First-principles data

Compound	Symmetry	Case	Method	Remark	Result
short-circuited MoN(0001)/Hf₀.₅Zr₀.₅O₂(001)/MoN(0001) capacitor with a polar Pca2_1 film and Mo-terminated electrodes	-	single-domain ordered-alloy film of 8 cation layers, abrupt interfaces, NiAs-type MoN coherently strained to the film, cubic fluorite as the polarization reference	r2SCAN+rVV10	not checked against measurements; the electrode is strained by up to 8.1%	out-of-plane polarization in the film's middle as a share of the bulk's 115 %
amorphous InGaZnO4 (cooled at 270 K/ps)	-	O atom (bonded to 1 In and 2 Ga; 3.48 Å from the defect) at interstitial H (charge -1; as a hydroxyl; nearest metals Zn at 2.4 Å, Ga at 2.4 Å, Ga at 2.5 Å, In at 2.7 Å and Zn at 2.7 Å)	DFT (r2SCAN)	not checked against measurements; a learned potential made the glass; the structure isn't a minimum in HSE06; it may ionize in a larger cell; metals trap two of the electrons, and in HSE06 such forms are almost never as stable as charge +1; without the cell's charged background, about 0.2 eV higher per unit of positive charge; with the core hole its sign may differ	initial-state O 1s binding-energy shift (relative to its element's mean in the defect-free film) 0.26 eV; initial-state O 1s binding-energy shift (relative to the same atom without the defect) -0.03 eV
amorphous oxide with a metal composition of In:Ga:Zn = 3:2:1	-	In atom (with a share of the trapped electrons; neighbours O at 2.21, 2.25, 2.33 and 2.35 Å; nearest metal Ga at 3.17 Å; 1.75 Å from the defect) at an O vacancy (charge 0; the missing O was bonded to 2 In and 1 Ga; nearest metals In at 1.8 Å, In at 2.3 Å, Ga at 2.6 Å, Ga at 3.0 Å and Ga at 3.3 Å)	LAK on r2SCAN geometries	such values missed their lab check, which had only other elements; a learned potential made the glass; it may ionize in a larger cell	quadrupole coupling C_Q of ¹¹⁵In -187 MHz; field-gradient asymmetry η 0.62
hexagonal La₂O₃	-	Nb dopant on a La site	DFT (r2SCAN)	the spin is unsure	unpaired electrons (charge +2) 0.0; unpaired electrons (charge +1) 1; unpaired electrons (charge -1) 1; unpaired electrons (charge -2) 0.0; local moment on the Nb atom (charge +1, in its PAW sphere) 0.59 μB; local moment on the Nb atom (charge -1, in its PAW sphere) 0.64 μB
single Cu adatom on Ta(110) with Ru in a quarter of its top layer	-	-	transition-state theory on RPBE with r2SCAN+rVV10's prefactor	not checked against measurements; the added element's arrangement is assumed	rate per path of hopping in the easiest direction (25 °C) 720000 s⁻¹; rate per path of hopping in the easiest direction (100 °C) 1.4e+07 s⁻¹; rate per path of hopping in the easiest direction (250 °C) 4.1e+08 s⁻¹; rate per path of hopping in the easiest direction (400 °C) 2.6e+09 s⁻¹
pair of neutral Co and Ir atoms in vacuum	-	spin-polarized (unrestricted), lowest state found	scalar-relativistic r2SCAN	-	net number of unpaired spins (0.35 Å apart) 0.00; net number of unpaired spins (0.4 Å apart) 0.00; net number of unpaired spins (0.45 Å apart) 0.00; net number of unpaired spins (0.5 Å apart) 2; net number of unpaired spins (0.7 Å apart) 2; net number of unpaired spins (0.8 Å apart) 2
reaction of adsorbed ZnF with adsorbed H to form adsorbed Zn and adsorbed HF on Ru(0001)	-	-	rev-vdW-DF2	this method puts whole depositions too far uphill	reaction energy (each species adsorbed separately) 0.90 eV
reaction Rh(EtCp)(chd)* → Rh(chd)* + (EtCp)* on Rh(111)	-	chd: 1,3-cyclohexadiene	harmonic transition-state theory on optB88-vdW//rev-vdW-DF2	the same calculation in rev-vdW-DF2 missed its lab check on barriers; the path may rise further; only an estimate, as no saddle converged	log10 of the forward rate constant in s⁻¹ (200 °C) 9.2; log10 of the forward rate constant in s⁻¹ (300 °C) 9.8; log10 of the forward rate constant in s⁻¹ (400 °C) 10.2; log10 of the backward rate constant in s⁻¹ (300 °C, per site at unit coverages) -8.2; log10 of the reaction probability per collision from the gas (300 °C) 0.0
amorphous oxide with a metal composition of In:Ga:Zn = 1:1:2	-	In atom (neighbours O at 2.05, 2.07, 2.07 and 2.11 Å; nearest metal Zn at 2.94 Å; 3.15 Å from the defect) at interstitial H (charge 0; as H on metal; nearest metals Zn at 1.8 Å, Ga at 2.7 Å, Zn at 2.9 Å, In at 2.9 Å and In at 3.2 Å)	HSE06 on r2SCAN geometries	a learned potential made the glass; the structure isn't a minimum in HSE06; this form is never the stable one in HSE06	net s spin on the atom (in its PAW sphere) -0.001 electrons; net p spin on the atom (in its PAW sphere) -0.001 electrons; net d spin on the atom (in its PAW sphere) 0.000 electrons
PF₃⁻ + Fe(PF₃) fragmentation channel in DEA to gaseous Fe(PF₃)₂	-	-	B2GP-PLYP-D3(BJ)//ωB97X-D3(BJ)	not checked against measurements; spin-contaminated; a ground state's spin is unsure	thermochemical threshold energy at 0 K 1.34 eV
gas-phase reaction Ti(CH3CH(CH3)O)4 → Ti(CH3CH(CH3)O)3(CH3CHO) + CH3	-	-	PBE0-D3(BJ)	not checked against measurements	reaction enthalpy at 298 K 335.6 kJ/mol; reaction entropy at 298 K and 1 bar 198 J/(mol K)
the aqueous cleavage of the Si-Si bond of Si(OH)3-SiH3 (a cluster model of silicon) by acid hydrolysis with H3O⁺	-	3 further explicit waters, etchant at 1 mol/L, associative path	DLPNO-CCSD(T)/CBS//B3LYP-D4 plus ωB97M-V/SMD solvation	this method missed its lab check; probably too high, as the hydronium must stay beside the bond	Gibbs energy of the reactant complex relative to the separated reactants (25 °C) 30.5 kJ/mol; Gibbs energy of the first transition state relative to the separated reactants (Si-O forms and H transfer, 25 °C) 88.8 kJ/mol; Gibbs energy of the intermediate relative to the separated reactants (adduct, 25 °C) 85.7 kJ/mol; Gibbs energy of the second transition state relative to the separated reactants (Si-Si breaks and 3 H transfers, 25 °C) 154.0 kJ/mol; Gibbs energy of the product complex relative to the separated reactants (25 °C) -65.3 kJ/mol
splitting of surface-bound CH₃CH₂CH₃ into surface-bound CH₃CH₂CH₂ and one hydrogen adatom on the nickel/silicon-terminated (010) face of NiSi (b the shortest axis, c the longest)	-	-	RPBE//rev-vdW-DF2	the reactant is unbound in this method, so this means little	activation barrier from the adsorbed reactant 1.52 eV
oxygen vacancy in amorphous In₂O₃	-	-	HSE06 + transition-state theory with r2SCAN prefactors	a learned potential made the glass; not checked against measurements	standard deviation over samples of the activation energy of the defect's diffusivity (charge +2, 100 to 400 °C) 0.26 eV
hydroxylated alpha-phase Al₂O₃ (0001) with 15.3 × 10¹⁴ bridging OH groups per cm²	-	Cl atom (bonded to In; accepting an H bond from O; one of 3 alike) of intact adsorbed InCl3, surface coverage 0.73 nm⁻²	HSE06 ΔSCF on r2SCAN+rVV10 geometries	not checked against measurements	core-level Cl 2p3/2 binding-energy shift (relative to Cl bonded to In in gaseous InCl3) -3.51 eV
GeSi₃	P4̄m2, no. 115	B interstitial defect, alloy with ordered site occupancies	hybrid DFT (HSE06)	the guest may have taken a host atom's site; this charge state isn't settled	distance from the B atom to its nearest neighbour, Si (charge +1) 2.05 Å
C	Fd-3m	Hf migration by the interstitial mechanism, path: the lowest for long-range travel, charge 0	hybrid DFT (HSE06)	-	migration barrier 3.43 eV
α-quartz SiO₂	P3₂21, no. 154	As dopant on an O site, μ_tot(q = +1) = 0 μB, μ_tot(q = 0) = 1 μB	DD-r2SCAN	the spin is unsure; a lower electronic state was found; a lower state was found	transition level above valence band (+1/0) 3.94 eV; transition level below conduction band (+1/0) 6.64 eV
F⁻ + Ta channel in DEA to gaseous TaF	-	-	B2GP-PLYP-D3(BJ)//ωB97X-D3(BJ)	not checked against measurements; includes a large, rough spin-orbit shift; spin-contaminated; an atom's spin-orbit lowering may be too small	thermochemical threshold energy at 0 K 2.52 eV
gas-phase reaction Zn(N(CH3)2)(C2H5) → ZnH(C2H5) + CH3NCH2	-	-	ωB97M(2)//PBE0-D3(BJ)	the same calculation in ωB97M-V missed its lab check on main-group barriers	activation enthalpy at 298 K (one step) 175.6 kJ/mol
seventh transition state in the aqueous cleavage of the Si-N bond of Si(NH2)2F-NHSiH3 (a cluster model of silicon nitride) by water (helped by H2PO4⁻)	-	3 further explicit waters, etchant at 1 mol/L, associative path; at this point: H transfer	B3LYP-D4/C-PCM	-	Si-N distance (bond to the leaving group) 1.874 Å; magnitude of the imaginary frequency 860 cm-1
F loss from SiF₂* to give SiF* and F* on the Si-terminated (101̄1) facet of hexagonal-phase MoSi₂	-	-	harmonic transition-state theory on rev-vdW-DF2	this method missed its lab check on barriers	log10 of the forward rate constant in s⁻¹ (200 °C) 9.0; log10 of the forward rate constant in s⁻¹ (300 °C) 9.5; log10 of the forward rate constant in s⁻¹ (400 °C) 9.9; log10 of the backward rate constant in s⁻¹ (300 °C, per site at unit coverages) 10.1; log10 of the reaction probability per collision from the gas (300 °C) 0.0
CuCl₂ (001)	-	top Cu atom (originally bonded to 4 Cl) carrying 2 CH3CN, in-plane supercell area: 1.67 nm2	r2SCAN+rVV10	a lower magnetic state may exist; a state may be metastable	Bader charge of the Cu atom 1.12 e; total Bader charge of the ligands 0.18 e; outward displacement of the Cu atom 2.43 Å; length of the Cu atom's shortest bond to the surface 2.30 Å; number of the Cu atom's remaining bonds to the surface 3
Ta5As4	I4/m	r2SCAN structure	LAK + Boltzmann transport with a constant mean free path	the same calculation in r2SCAN missed its lab check; so anisotropic that a polycrystal's value can lie far from the mean	ordinary weak-field Hall coefficient at 295 K (negative if electron-like) (field along a) 1.12 ×10⁻¹⁰ m³/C; ordinary weak-field Hall coefficient at 295 K (negative if electron-like) (field along c) -26.8 ×10⁻¹⁰ m³/C; ordinary weak-field Hall coefficient at 295 K (negative if electron-like) (averaged over directions) -8.19 ×10⁻¹⁰ m³/C